Calculated properties

* a free-standing (110) film of 8 cation layers cut from cubic (Fm-3m) HfO2, with 3 H2O taken up on each face per 36 Å² cell: PBEsol on r²SCAN+rVV10 geometries (remark: not checked against measurements) energy of the uncleaved crystal above the bulk monoclinic phase (space group P21/c) 203.4 meV per cation
* monoclinic HfO2(010) between W(110) electrodes, O atom (bonded to 3 Hf at 2.04 to 2.33 Å and 1 W at 2.06 Å; 2.1 Å into the monoclinic HfO2(010) from the electrode's outer plane) in a stack: PBEsol ΔSCF on r²SCAN geometries (remark: atoms' shifts narrowly missed their lab check; one small model of the interface; the shift's zero is unsure by a few tenths of an eV) O 1s core-level shift with respect to the mean binding energy 3–5.5 Å from the metal in m-HfO2(010) -0.09 eV, initial-state O 1s CLS vs. the mean line in m-HfO2(010) 3–5.5 Å from the metal 0.24 eV, final-state component of ΔE_B(O 1s) relative to the average over sites 3–5.5 Å from the metal in monoclinic HfO2(010) -0.33 eV
* Co(CO)2(NO) + CH3CH2I → Co(C2H5)I(CO)2(NO) (gas phase, oxidative addition): transition-state theory with Eckart tunneling on PW6B95-D3(BJ)//ωB97X-D3(BJ) (remark: the same calculation in ωB97M-V missed its lab check on rates; spin-contaminated; may be far slower at low pressure; backside and radical paths weren't searched) log10 rate constant (cm3 molecule-1 s-1, 100 °C, high-P limit) -23.3, log10 rate constant (cm3 molecule-1 s-1, 200 °C, high-P limit) -21.6, log10 rate constant (cm3 molecule-1 s-1, 300 °C, high-P limit) -20.5, log10 rate constant (cm3 molecule-1 s-1, 400 °C, high-P limit) -19.6
* an isolated pair of neutral Y and Sb atoms, lowest electronic state found, classical scattering by the repulsive part of the potential, by centre-of-mass energy: scalar-relativistic Hartree-Fock (remark: not checked against measurements) momentum-transport cross section for collisions at 100 eV 5.67 Å², momentum-transport cross section for collisions at 300 eV 3.44 Å², momentum-transport cross section for collisions at 1000 eV 1.88 Å², momentum-transport cross section for collisions at 3000 eV 0.996 Å²
* Cl_O in a-InGaZnO4, charge +1, as a chloride ion, with Cl bonded to Ga at 2.24 Å, Zn at 2.35 Å: r2SCAN (remark: a learned potential made the glass) harmonic frequency of the defect's highest localized mode with the host clamped 296 1/cm, Bader partial charge on that chlorine -0.60 e
* gaseous InMe2(NH2), name: amidodimethylindium: ωB97M-V//ωB97X-D3(BJ) (remark: not checked against measurements) vertical ionization energy 8.80 eV, IP_ad 8.06 eV, EA_ad 0.17 eV, vertical detachment energy of the anion 0.92 eV
* 3C-SiC, Br_{C} center, q = +3, no scattering by free electrons or holes: HSE06 (partly with r²SCAN force constants) + T-matrix and Boltzmann transport (remark: the same calculation in r2SCAN missed its lab check on dopants that give free carriers; the defect's scattering is probably a little low; may not be converged in the phonon mesh; from a small supercell, whose images affect the defect strongly) lattice heat conductivity for 1 × 10¹⁷ defects per cubic centimetre at room temperature 537 W/m·K, lattice component of the thermal conductivity at room temperature with 1 × 10¹⁸ defects per cm³ 508 W/m·K, lattice thermal conductivity κ_l (300 K, 1e19 defects/cm³) 394 W/m·K, lattice thermal conductivity at room temperature for a defect concentration of 1 × 10²⁰ cm⁻³ 206 W/m·K
* (10-10) surface of AlN with one NH2 group bonded to each outermost aluminum and one hydrogen atom to each outermost nitrogen, band of the symmetric N-H stretch of weakly hydrogen-bonded NH2 bonded to Al (2 modes per cell) at the reacting site before the step N-H* + SiMe3(NMe2) → N-SiMe3* + HNMe2, A_cell = 0.9 nm²: rev-vdW-DF2 harmonic vibrational frequency (intensity-weighted average) 3332 1/cm
* decomposition of chemisorbed or physisorbed AlHI2 to surface-bound AlHI and I on Al/Ni-terminated NiAl(110): r²SCAN+rVV10//rev-vdW-DF2 (remark: the same calculation in rev-vdW-DF2 missed its lab check) reaction barrier measured from the adsorbed reactant 0.05 eV, apparent activation barrier, referenced to the gas-phase reactant -2.45 eV
* gas-phase reaction Sb(OEt)3 → Sb(OH)(OEt)2 + C2H4: CCSD(T)//PBE0-D3(BJ) (remark: not checked against measurements) one-step enthalpic barrier at 298 K 253.4 kJ mol⁻¹
* alpha-Al2O3 in R-3c, interstitial H next to interstitial H, charge +1, spin 1/2, about C1 symmetry: r²SCAN on HSE06 geometries (remark: this charge is never the stable one) combined contribution of all aluminum atoms to the net spin magnetisation 0.01 electrons, combined contribution of all hydrogen atoms to the net spin magnetisation 0.55 electrons, combined contribution of all oxygen atoms to the net spin magnetisation 0.44 electrons
* AlMeCl2 adsorbed on bare RuAl(110), adsorbed without dissociation, 1.00/nm²: vdW-DF2 (remark: at best metastable, as a reacted form is lower in r2SCAN+rVV10) shortest bond from adsorbate Al to surface Ru 2.81 Å
* In-Ga-O in the amorphous phase (In:Ga at. ratio 3:1), 15 O atoms (those within 4 Å of the defect) at an O vacancy holding one H (charge +1; as H on metal; the missing O was bonded to 1 In and 2 Ga; nearest metals Ga at 2.1 Å, In at 2.3 Å, Ga at 2.7 Å, Ga at 3.3 Å and In at 3.5 Å): r2SCAN (remark: not checked against measurements; a learned potential made the glass; without the cell's charged background, about 0.2 eV higher per unit of positive charge) mean initial-state ΔE_B(O 1s) relative to the same atoms with no defect 0.10 eV
* β-Si3N4 in P63/m, interstitial H, in its lowest form at each charge: HSE06 (remark: not checked against measurements) ΔV_rel (q = +1, E_F = E_V) 2.0 Å3, relaxation volume of the defect with charge +1, electron chemical potential at the CBM 4.3 Å3, dΔE_f/dε for (001) in-plane biaxial strain (positive in tension), q = +1, ε_F = 0 at the VBM -74 meV/%, formation energy change per unit tensile strain under [100] uniaxial stress, q = +1, E_F at the valence band maximum -21 meV/%
* Y in No. 194, shear displacement of 1/3[-12-10] across the (10-11) slip plane: r2SCAN (remark: not checked against measurements) γ_us (normal relaxation only) 446 mJ/m², normalized displacement at the GSFE curve maximum, with atoms relaxed only normal to the fault plane 0.5, theoretical shear strength from the maximum slope of the γ-surface slip path, with relaxation only perpendicular to the slip plane 4.17 GPa
* neutral Be atom interacting with a neutral I atom in vacuum, for the lowest-energy unrestricted determinant found: scalar-relativistic r²SCAN difference between the numbers of majority- and minority-spin electrons at 1.6 Å 1, difference between the numbers of majority- and minority-spin electrons at 1.8 Å 1, difference between the numbers of majority- and minority-spin electrons at 2 Å 1
* MoO(acac)2(OH) adsorbed on Mo(110), acac: acetylacetonate: rev-vdW-DF2 (remark: some starts fell apart, so it may be short-lived) d_max(Mo-O) within the adsorbate 2.24 Å, d_max(C-O) within the adsorbate 1.41 Å
* the aqueous cleavage of the Si-O bond of SiF2-O in the ring SiF2O(SiH2O)3 (a cluster model of SiO2) by HF, 3 further explicit waters, etchant at 1 mol/L, associative path: LC-ωPBE-D3(BJ)/SMD//B3LYP-D4 (remark: this method missed its lab check) Gibbs free energy of the reactant complex relative to the separated reactants at 25 °C 24.0 kJ mol⁻¹, ΔG_TS1 referenced to the separate reactants (Si–F bond making and H transfer, T = 25 °C) 26.4 kJ mol⁻¹, Gibbs free energy at 25 °C of adduct intermediate Int1 referenced to the infinitely separated reactants 9.8 kJ mol⁻¹, Gibbs energy at 25 °C of the second transition state, where the silicon–oxygen bond forms, referenced to infinitely separated reactants 47.0 kJ mol⁻¹, ΔG of the second intermediate vs. separated reactants (adduct, 25 °C) 36.8 kJ mol⁻¹, Int3 adduct free energy vs. free reactants (25 °C) 29.9 kJ mol⁻¹
* neutral N atom interacting with a neutral W atom in vacuum, lowest electronic state found, interaction energy divided by the bare nuclear Coulomb repulsion: scalar-relativistic r²SCAN (remark: not checked against measurements; lacks spin-orbit coupling, which matters here) ratio of the interatomic potential to the unscreened nuclear Coulomb repulsion at 1.4 Å -0.000567, ratio of the interatomic potential to the unscreened nuclear Coulomb repulsion at 1.5 Å -0.00103
* gas-phase reaction [Ga(NEtMe)]2 → 2 Ga(NEtMe): r²SCAN-D4//PBE0-D3(BJ) (remark: not checked against measurements) dissociation enthalpy ΔH at 298 K 89.3 kJ mol⁻¹
* aqueous reaction of water with the SiCN model cluster Si(NH2)3-N(CH3)2 that breaks the Si–N bond, +3 explicit H2O, pure H2O, associative: LC-ωPBE-D3(BJ)/SMD//B3LYP-D4 (remark: this method missed its lab check; the change with temperature is unreliable; ωB97M-V's Si-N barriers are far below those from measured etch rates) base-10 logarithm of the per-bond Eyring rate (s⁻¹) in neat water at 80 °C 4.0, base-10 logarithm of the per-bond Eyring rate (s⁻¹) in neat water at 160 °C 4.2
* α-cristobalite SiO2(101) with 4.9 single silanols per nm², loss peak (mostly the O-H stretch of weakly hydrogen-bonded OH bonded to Si; the lower in wavenumber of 2 such) in the infrared difference spectrum (after less before, reacting groups only, field normal to the surface, 20 cm-1 line width) of the step Hf-O-H* + HfCl4 → Hf-O-HfCl3* + HCl (earlier: HfCl4 binds at O-H and loses Cl as HCl, then H2O replaces the grafted group's Cl with OH, releasing HCl (three times)), 1.6 nm² cell: r²SCAN+rVV10 (remark: such values missed their lab check in r2SCAN+rVV10; the product may have lower forms) harmonic vibrational frequency 3676 1/cm
* single Pd adatom on H-terminated Si(111) (one H per surface Si atom): transition-state theory on r²SCAN+rVV10 (remark: this method missed its lab check on barriers; it lies within the top layers, so is no ordinary adatom) single-path hopping rate in the most favorable direction at 25 °C 29000 s⁻¹, single-path hopping rate in the most favorable direction at 100 °C 1.2e+06 s⁻¹, single-path hopping rate in the most favorable direction at 250 °C 9.1e+07 s⁻¹, single-path hopping rate in the most favorable direction at 400 °C 9.8e+08 s⁻¹
* octafluorocyclobutane adsorbed on Si0.5Ge0.5(100)-(2×1), with one H on each dimer atom, adsorbed without dissociation, 0.82/nm²: rev-vdW-DF2//r²SCAN+rVV10 (remark: not checked against measurements; one random arrangement of the alloy) adsorption energy E_ads (negative = exothermic) -0.24 eV
* Ti in No. 194, random distribution of Al on the Ti sublattice, defect-to-lattice-site ratio 3.1:100: PBEsol atomic RMSD from ideal lattice sites 0.03 Å, largest principal strain against the perfect crystal at equal volume (in any cell, uncertain by up to 2 points) 0.4 %
* an isolated pair of neutral B and In atoms, lowest electronic state found, relative to the separate atoms: scalar-relativistic MP2 (remark: not checked against measurements) potential energy of interaction with the atoms 0.125 Å apart 11137.1 eV, potential energy of interaction with the atoms 0.15 Å apart 8112.6 eV, potential energy of interaction with the atoms 0.2 Å apart 4797.6 eV, potential energy of interaction with the atoms 0.25 Å apart 3026.9 eV, potential energy of interaction with the atoms 0.3 Å apart 1988.5 eV, potential energy of interaction with the atoms 0.35 Å apart 1361.3 eV
* CH3NH* → CH3N* + H* on the Si-terminated NbSi2(10-12) surface: RPBE//rev-vdW-DF2 (remark: not checked against measurements) energy of reaction with all species adsorbed separately 0.01 eV
* w-Al0.75Sc0.25N:La with La at 2.08% of cation sites, single-domain, fully relaxed Al35Sc12LaN48 supercell, one special quasi-random structure: r²SCAN+rVV10 (remark: this method missed its lab check) piezoelectric strain coefficient d33 14.5 pm/V, piezoelectric strain coefficient d31 -5.5 pm/V, piezoelectric strain coefficient d15 -3.5 pm/V, effective piezoelectric coefficient d33,f of a clamped film along c 8.89 pm/V
* D019 YAl3 in No. 194: LAK (remark: not checked against measurements) resistivity–mean free path product for transport along a, constant-λ approximation 25.6 ×10⁻¹⁶ Ω m², product of bulk resistivity and electron mean free path for current along c, with constant mean free path 11.0 ×10⁻¹⁶ Ω m², directionally averaged resistivity–mean free path product, constant-λ approximation 17.8 ×10⁻¹⁶ Ω m²
* bare W(110), reaction [C2H5O]* + Hf(NMe2)4 → NMe2* + [C2H5O]Hf(NMe2)3 (Hf(NMe2)4 = tetrakis(dimethylamido)hafnium) at a full inhibitor layer of ethanol (bound by EtOH → C2H5O* + ½ H2; 6.7 per nm²), 1.48 nm² cell, gas at 10 Pa: transition-state theory on rev-vdW-DF2//r²SCAN+rVV10 (remark: not checked against measurements; an inhibitor lifts off the surface, over an unknown barrier; an unconfirmed saddle; the separated products may be too high; with estimated vibrations) log10 of the net rate per site in s⁻¹ at 150 °C, for this reaction in the absence of competing ones -30.0, log10 of the net rate per site in s⁻¹ at 250 °C, for this reaction in the absence of competing ones -25.6, log10 of the net rate per site in s⁻¹ at 350 °C, for this reaction in the absence of competing ones -22.5
* free-standing (111) slab of polar orthorhombic (Pca21) ZrO2 with 5 cation layers, c as the polar axis, uptake of 1 H2O per surface plus transfer of 1 H⁺ from the positive to the negative surface, cell area 46 Å²: one-shot HSE06 on r²SCAN+rVV10 orbitals and geometries (remark: not checked against measurements) surface energy σ (mean of both faces, relative to the crystal and free H2O at 0 K) 0.72 J m-2, ΔE vs. bulk m-phase (P21/c) and free H2O at 0 K 268.7 meV per cation, energy of the uncleaved crystal above the bulk monoclinic phase (space group P21/c) 62.4 meV per cation, change in total energy per cell when the adsorbate-free film takes up H2O (negative if stabilizing) -2.988 eV
* one Au atom on a substrate-free 1T-HfS2 single layer with an isolated S vacancy in the upper atomic plane of S: RPBE on r²SCAN+rVV10 geometries (remark: the same calculation in r2SCAN+rVV10 missed its lab check) E_bind at the most favourable binding site, free-atom reference, positive when bound 3.36 eV, transition-state energy for penetration relative to the free atom 0.13 eV, energy at the most stable site relative to an adatom on the pristine sheet -3.03 eV, transition-state energy of through-layer migration, adatom on the pristine layer as reference 0.45 eV